compound, space group, functional, result
C13H14N2O3S, P-1, r2SCAN+rVV10, hole mass (at 12° from [1−10]) 3.0 m_e; hole mass (at 15° from the normal to the ab plane) 5.6 m_e; hole mass (at 8° from [110]) 26 m_e
Cs3Rb2AuBi2, R-3m, r2SCAN+rVV10, hole mass (in the ab plane) 1.4 m_e; hole mass (along c) 1.1 m_e
SrLaMnRuO6, Pc, r2SCAN+U, hole mass (at 17° from a) 0.71 m_e; hole mass (across that direction) 1.1 m_e
C34H26, P-1, r2SCAN+rVV10, hole mass (at 16° from [110]) 0.44 m_e; hole mass (at 8° from [1−10]) 3.0 m_e